amorphous ZrF4, reaction Zr* + 4 F* + 2 CH3OH(g) → Zr vacancy + ZrF2(OCH3)2(g) + 2 HF(g) at a top Zr atom (originally bonded to 6 F), 1.39 nm² cell | r2SCAN+rVV10 (remark: this method missed its lab check on which materials etch; one site of one small amorphous model) | energy change of the overall reaction per etched atom: 3.81 eV
α-AlF₃(01-12) carrying one AlF₃ adspecies, reaction Al* + 3 F* + Hacnac(g) → AlF2(acnac)(g) + HF(g) (acnac = 4-iminopent-2-en-2-olate) at the added Al atom (originally bonded to 5 F), lateral cell area of 1.92 nm² | HSE06-D3(BJ)//r2SCAN+rVV10 (remark: r2SCAN+rVV10 missed its lab check on which materials etch) | energy change of the overall reaction per etched atom: 2.10 eV
surface-fluorinated monoclinic ZrO₂(-111) (F coverage: 18.0 atoms/nm²), reaction Zr* + 4 F* + 4 CH4(g) → Zr vacancy + Zr(CH3)4(g) + 4 HF(g) at a top Zr atom (originally bonded to 6 F; already out on the surface, 6.4 Å from its lattice site), restructured surface, 1.33 nm² supercell | HSE06-D3(BJ)//r2SCAN+rVV10 (remark: r2SCAN+rVV10 missed its lab check on which materials etch; the surface has many rebuilt forms, and lower ones may exist; the surface is metastable, as it has a lower form) | energy change of the overall reaction per etched atom: 11.98 eV
5-coordinated surface site of ScF₃ (100), reaction Sc* + 3 F* + 3 Hacnac(g) → Sc vacancy + Sc(acnac)3(g) + 3 HF(g) (acnac = 4-iminopent-2-en-2-olate) at a top Sc atom (originally bonded to 5 F), lateral cell area of 1.62 nm² | HSE06-D3(BJ)//r2SCAN+rVV10 (remark: r2SCAN+rVV10 missed its lab check on which materials etch; includes a rearrangement of the surface; the vacancy's form may be peculiar to r2SCAN+rVV10) | energy change of the overall reaction per etched atom: 5.40 eV
six-coordinated surface site of GaF₃(01-12), reaction Ga* + 3 F* + 2 C2H6(g) → Ga vacancy + GaF(C2H5)2(g) + 2 HF(g) at a top Ga atom (originally bonded to 6 F), lateral cell area of 2.01 nm² | rev-vdW-DF2//r2SCAN+rVV10 (remark: r2SCAN+rVV10 missed its lab check on which materials etch) | energy change of the overall reaction per etched atom: 5.21 eV
solid YF₃ (Pnma), etch reaction YF3(s) + 2 HBr(g) → YFBr2(g) + 2 HF(g) | rev-vdW-DF2//r2SCAN+rVV10 (remark: only r2SCAN+rVV10 has a lab check's verdict) | energy change of the overall reaction per etched atom: 4.22 eV
solid Ga₂O₃ (C2/m), etch reaction 1/2 Ga2O3(s) + 3 HCl(g) + CH3CN(g) → GaCl3(CH3CN)(g) + 1.5 H2O(g) | rev-vdW-DF2//r2SCAN+rVV10 (remark: only r2SCAN+rVV10 has a lab check's verdict) | energy change of the overall reaction per etched atom: -1.02 eV
LaCl3(10-10), reaction La* + 3 Cl* + CF3COOH(g) → La vacancy + LaCl2(CF3COO)(g) + HCl(g) at a top La atom (originally bonded to 8 Cl), 1.96 nm² cell | ωB97M-V//r2SCAN+rVV10 (remark: r2SCAN+rVV10 missed its lab check on which materials etch) | energy change of the overall reaction per etched atom: 5.14 eV
MnCl₂(10-14), reaction Mn* + 2 Cl* + 2 N2H4(g) → Mn vacancy + MnCl2(N2H4)2(g) at a top Mn atom (originally bonded to 5 Cl), lateral cell area of 1.58 nm² | r2SCAN+rVV10 (remark: not checked against measurements) | energy change of the overall reaction per etched atom: 0.43 eV
solid SnF₄ (I4/mmm), etch reaction SnF4(s) + 2 Htfac(g) → SnF2(tfac)2(g) + 2 HF(g) (tfac = trifluoroacetylacetonate) | RPBE//r2SCAN+rVV10 (remark: only r2SCAN+rVV10 has a lab check's verdict) | energy change of the overall reaction per etched atom: 0.30 eV